DFT results

| Formula | Space group | System | Functional | Remark | Result |
|---|---|---|---|---|---|
| additional gold atom in the amorphous HfO2 matrix | - | net charge -1, Fermi energy at midgap, cell average over ground-state sites | PBEsol on r2SCAN geometries | not checked against measurements; a learned potential made the glass; the glass settled further in some cells | incorporation energy with respect to bulk Au 2.34 eV; formation energy with μ_Au set to the energy of an isolated Au atom -1.40 eV |
| amorphous InGaZnO4 | - | reaction Ga-O + NH3 → Ga-NH2 + H-O of one molecule with one Ga-O bond, at one 1.85 Å bond picked for a low product, with the attacked Ga bonded to 5 O, and the leaving O to 1 Ga and 2 In at angles of 97° and 150° to the bond | r2SCAN on r2SCAN+rVV10 geometries | barely checked against measurements; a learned potential made the glass; other bonds change too; probably about 0.2 eV too low, to judge by coupled cluster on molecules; the search is unsure in glasses with a metal; includes the molecule's move from another atom, where it may react more easily; the attacked bond doesn't fully break | Ea (from the molecule's lowest state next to the bond) 1.51 eV |
| metal–ferroelectric–metal stack (P4mm PbZr0.5Ti0.5O3 (001) film, TiC (001) electrodes, short-circuited) | - | 16 cation planes thick, ending in (Zr,Ti)O2 below and PbO above, ordered alloy, rock-salt TiC strained to fit the film, abrupt single-domain model, polarized toward the top interface | LDA on r2SCAN+rVV10 geometries | not checked against measurements; the electrode is strained by up to 7.7%; carriers spilled into the film in r2SCAN+rVV10, so barriers and fields reflect a pinned band edge, not the interface | out-of-plane E-field in the film (negative if depolarizing) -3.0 MV/cm |
| amorphous oxide of Ga and Zn in the atomic ratio 1:1 | - | Ga atom (bonded to 5 O; 3.97 Å from the defect) at an O vacancy holding two H (charge +2; as one H on metal and a hydroxyl; the missing O was bonded to 2 Ga and 1 Zn; nearest metals Ga at 1.5 Å, Zn at 2.4 Å, Ga at 2.5 Å, Zn at 3.1 Å and Zn at 3.3 Å) | r²SCAN | not checked against measurements; a learned potential made the glass; without the cell's charged background, about 0.2 eV higher per unit of positive charge; with the core hole its sign may differ | Ga 1s binding energy shift without final-state effects, relative to the Ga average in the defect-free film 0.15 eV; initial-state contribution to the Ga 1s binding energy shift, referenced to the same atom with no defect present 0.06 eV |
| defect complex of W_Ga and H near the interface of amorphous SiO2 on amorphous InGaZnO4 | - | 0.3 Å from interface 1 on the amorphous InGaZnO4 side | HSE06 | one site in one model; the glass itself may hold the carrier; the passivant doesn't stay bonded at the defect; its depth differs with its charge; not checked against measurements | +3/+2 CTL referenced to the VBM of amorphous InGaZnO4 2.34 eV |
| silicon nitride | P31c, #159 | α-Si3N4 prototype, [10-10] tension, other five stress components relaxed | r²SCAN | this method missed its lab check | ideal tensile strength σ_ideal at the first Cauchy stress maximum 55.0 GPa; ideal strength normalized by Young's modulus 0.149 |
| pristine Si(001)(2×1) | - | band of the antisymmetric deformation of CH3 bonded to Ge (2 modes per cell) at the reacting site after the step GeH3CH3(g) → GeH2CH3* + H* (at the two atoms of one dimer (bare Si and bare Si)), computational cell 2.4 nm² in area | PBEsol | not checked against measurements; the product may have lower forms | per-cell infrared absorption intensity for light polarized normal to the surface 4.6 km/mol |
| additional zinc atom in the amorphous ZrSiO4 matrix | - | EF = E_CBM − Eg/2 | DD-PBE0 on r2SCAN geometries | not checked against measurements; a learned potential made the glass | charge state with the lowest formation energy 2 e |
| amorphous SiO2 with 2.1 OSiMe3 and 2.1 OH per nm² | - | C atom (in C6H10; bonded to 2 H and 2 C; one of 2 alike) of reacted 3-hexyne (turned into C7H13 (with CH3 from the slab, on Si)), coverage 0.69 per nm² | r2SCAN+rVV10 | one small patch, and a learned potential made the glass; the surface is metastable, as it has a lower form; other products may be lower | bond length d(C-H) 1.09 angstrom; d_min(C–C) 1.52 angstrom; d_max(C–C) 1.53 angstrom; height h above the top non-H atom of the adsorbate-free slab 1.1 angstrom |
| Fe on Ga's site with added H near the interface of Si3N4 on the polar faces of GaN | - | 3.2 Å into the GaN from interface 1, the Ga face, (0001), of GaN against Si3N4 | r²SCAN | one site in one model; its depth differs with its charge; this method missed its lab check | N–H bond length in charge state 0 1.032 angstrom; N-H stretch harmonic vibrational frequency in the 0 charge state 3229 1/cm; anharmonically corrected N-H stretching frequency, q = 0 3041 1/cm; harmonic ω(N-D) at charge state 0 2359 1/cm; ν_anh(N-D), charge 0 2259 1/cm |
| germanium | - | substitutional silicon paired with substitutional nitrogen, at the measured lattice, charge 0, spin 1/2, about Cs symmetry, nucleus: Si with 1 N at 1.80 Å and 3 Ge at 2.42 to 2.50 Å, part of the defect, 3.8 Å from the atom with the most spin | r2SCAN on HSE06 geometries | the isotropic part lacks core polarization | ²⁹Si a_iso -0.10 MHz; ²⁹Si anisotropic HFCC A_aniso (A∥ = A_iso + 2A_aniso) -1.02 MHz |
| the reaction SiH2Cl2* → SiHCl2* + H* on Si-terminated PtSi(011) (axes b < a < c) precovered with 5.1 F per nm² | - | 1.58 nm² cell | optB88-vdW//rev-vdW-DF2 | the same calculation in rev-vdW-DF2 missed its lab check on clean surfaces' barriers; it binds differently on the clean surface | ETS(covered) − ETS(clean), both relative to the gas phase 0.17 eV |
| 4H-silicon carbide | - | silicon-site platinum, 4H polytype, charge -1, spin 3/2, on the hexagonal site of Si, about C3v symmetry, nucleus: Si with 4 C at 1.84 to 1.90 Å, 3.09 Å from the atom with the most spin, mean of 6 alike | r2SCAN on HSE06 geometries | the isotropic part lacks core polarization | ²⁹Si a_iso -2.10 MHz; ²⁹Si anisotropic HFCC A_aniso (A∥ = A_iso + 2A_aniso) -0.26 MHz |
| amorphous In-Zn oxide (In:Zn = 1:2) | - | metal atom (of those within 4 Å) whose 1s level changes most at an O vacancy (charge +2) | r2SCAN ΔSCF | not checked against measurements; a learned potential made the glass; without the cell's charged background, about 0.2 eV higher per unit of positive charge; some sites include a lasting rearrangement of the glass | avg. ΔBE(Zn 2p) (22 Zn sites, vs. mean Zn BE of the defect-free film) 0.67 eV; Zn 2p CLS (min. of 22 Zn sites, site BE minus average Zn BE in the defect-free film) -0.18 eV; Eb(Zn 2p, highest of 22 Zn sites) − Eb(Zn 2p, defect-free film mean) 1.27 eV; average Zn 2p binding energy shift of the 15 Zn atoms coordinated by 3 O, with respect to the Zn average in the defect-free film 0.85 eV; average Zn 2p binding energy shift of the 7 Zn atoms coordinated by 4 O, with respect to the Zn average in the defect-free film 0.29 eV |
| clean gold (111) surface | - | ordered monolayer of the amine C12H27N (R-NH2 → RNH2*, R = dodecyl) | r2SCAN+rVV10 on rev-vdW-DF2 geometries | not checked against measurements; without the herringbone reconstruction; a small difference, which magnifies errors; at one density or more, not every molecule is bonded to the surface | energy change per molecule added on taking the packing density from 4.58 to 5.49 per nm² (negative if energy is released) -2.4 eV |
| N2H4* → NH2NH* + H* on Mo(321) precovered with 9.0 CO/nm² | - | slab area 1.11 × 10⁻¹⁴ cm² per cell | harmonic transition-state theory on rev-vdW-DF2 | this method missed its lab check on clean surfaces' barriers; the layer rearranges into a lower form than its reference; the layer has a lower arrangement that the search missed; counts from the reactant's rearranged layer; the search may have missed a lower arrangement of the layer | log10 k_fwd (s⁻¹) at 200 °C 2.1; log10 k_fwd (s⁻¹) at 300 °C 4.1; log10 k_fwd (s⁻¹) at 400 °C 5.4 |
| the reaction SiH3N(CH3)2* → SiH2N(CH3)2* + H* on Si-terminated CoSi2(111) precovered with 6.3 CH2CHCH2 per nm² | - | 1.12 nm² cell | r2SCAN+rVV10//rev-vdW-DF2 | the same calculation in rev-vdW-DF2 missed its lab check on clean surfaces' barriers; the surface itself rearranges; the search may have missed a lower arrangement of the layer; no saddle, and the path may rise further | energy barrier of the proposed pathway from the adsorbed reactant 1.92 eV; barrier along the proposed path, relative to the gas-phase reactant 1.52 eV |
| H2O(ads) → OH(ads) + H(ads) on chd-precovered (1.9 nm⁻²) Ru(0001) | - | 1.59 nm² cell, chd: 1,3-cyclohexadiene | harmonic transition-state theory on rev-vdW-DF2 | this method missed its lab check on clean surfaces' barriers; any barrier to entering the layer is left out | decadic logarithm of the reactive sticking coefficient at 300 °C in the absence of blocking by the layer -2.2 |
| amorphous In-Ga oxide (In:Ga = 1:5) | - | Ga atom (bonded to 5 O; to 4 O without the defect; 3.79 Å from the defect) at an O vacancy (charge +2; the missing O was bonded to 3 Ga; nearest metals Ga at 1.9 Å, Ga at 1.9 Å, Ga at 2.0 Å, Ga at 3.5 Å and Ga at 3.6 Å) | HSE06 on r2SCAN geometries | such values missed their lab check; a learned potential made the glass; the sign means little, as η is near 1 | C_Q (e²qQ/h) of ⁷¹Ga -6.3 MHz |
| trimolybdenum silicide | Pm-3n, #223 | Cr3Si-type crystal, [010] shear loading on (001), cell otherwise free to relax | r²SCAN | - | volume strain εV under 1.4% applied shear strain 0.0 %; volume strain εV under 3.5% applied shear strain 0.0 %; volume strain εV under 7% applied shear strain 0.2 %; volume strain εV under 10.5% applied shear strain 0.4 %; volume strain εV under 14% applied shear strain 0.8 %; volume strain εV under 17.5% applied shear strain 1.2 % |
| zinc-blende GaAs | F-43m | Ga on As's site next to S on As's site, charge 0, spin 1/2, about C1 symmetry, nucleus: Ga with 4 Ga at 2.37 to 2.52 Å, part of the defect and with the most spin | r2SCAN on HSE06 geometries | sensitive to the k-mesh; the isotropic part lacks core polarization; in a test radical the isotropic part was over 25% off the all-electron value | gallium-69 contact hyperfine constant -94.2 MHz; anisotropic part (A∥ − a_iso)/2 of the ⁶⁹Ga hyperfine interaction 76.4 MHz |
| bare RuAl(110) | - | ordered monolayer of the thiol C8H18S (R-SH → RS* + ½ H2, R = octyl), 3.99 molecules per nm², 1 per cell | rev-vdW-DF2 | this kind of calculation missed its lab check; r2SCAN+rVV10's magnetism here may be an artefact; such changes were mostly too negative | coating-induced work function change -1.25 eV |
| baddeleyite-type hafnium oxide | - | oxygen-site sulfur paired with oxygen-site carbon, charge -1, spin 1/2, on the O site with 4 Hf at a mean 2.20 Å and the O site with 3 Hf at a mean 2.08 Å, about C1 symmetry, nucleus: Hf with 6 O at 2.10 to 2.23 Å, 1 C at 2.20 Å and 1 S at 3.02 Å, 2.2 Å from the atom with the most spin | r2SCAN on HSE06 geometries | this charge is never the stable one; the isotropic part lacks core polarization | isotropic hyperfine coupling constant of ¹⁷⁷Hf -9.14 MHz; ¹⁷⁷Hf dipolar HFC A_dip (A∥ = A_iso + 2A_dip) 0.94 MHz |
| O vacancy near the interface of monoclinic-phase HfO2(001) on an amorphous SiO2 layer | - | 0.8 Å into the monoclinic HfO2 from interface 2, total charge +2, reaction: H in the O vacancy + H on a nearby anion → the vacancy + H2 | r²SCAN | one path at one site in one model; not checked against measurements | forward activation energy 1.13 eV; reverse reaction barrier 0.05 eV; reaction energy ΔEr (EFS − EIS) 1.08 eV |